{"compound": "OsRuAl4", "space_group": "C2/m, No. 12", "system": "(100) slab, 8.4 Å thick film", "method": "MS2", "calculated energy band gap [eV]": 0.00}
{"compound": "fluorite-type CoSi2", "space_group": "Fm-3m, No. 225", "system": "Ag dopant on a Co site, site fraction 1/8", "method": "r2SCAN meta-GGA", "electronic density of states near the Fermi level (within about 0.4 eV) [states/eV per atom]": 0.258}